r²SCAN with semicore states gives an O atom (bonded to 2 Ga and 1 Zn at 1.84 to 1.95 Å) in amorphous InGaZnO4 (a-InGaZnO4) (defect-free, melt-quenched sample 1) (remark: such values missed their lab check; a learned potential made the glass) an electric quadrupole coupling constant C_Q of the O-17 nucleus of 5.13 MHz.

r²SCAN+rVV10 predicts that the etch step (*CH2)2(*O)SiF + HF(g) → (*CH2)(*O)SiF2 + *CH3 (HF breaking the Si-C back bond; CH2 in place of two of the site's O neighbours) on hydroxylated low-cristobalite SiO2(101) with 4.9 non-geminal silanols per nm² (surface area of 1.63 nm² per cell) has a transition-state Bader charge of the reacting Si atom of 3.18 e, a transition-state Bader charge of the reacting C atom of -1.40 e, a transition-state Bader charge of the reacting F atom of -0.79 e and a transition-state Bader charge of the reacting H atom of 0.56 e.